RbSb (001) surface (space group No. 19), 6.4 Å slab / HSE06 hybrid DFT / calculated bandgap energy: 1.33 eV [measured: bulk RbSb (P212121): band gap = 0.88 eV]
rock-salt InP (space group No. 225), S substituting for P, substituted fraction x = 1/16 / SG4 / near-Fermi-level density of states (DOS, window half-width ≈ 0.4 eV): 0.457 states/eV per atom